Simulation summary

According to DFT-r2SCAN, 6H-PuAl3 has a mean formation energy of a set of vacancies of 1.66 eV.
According to DFT-r2SCAN, LaSc2Si4 [Immm] has a mean formation energy of a set of vacancies of 1.23 eV.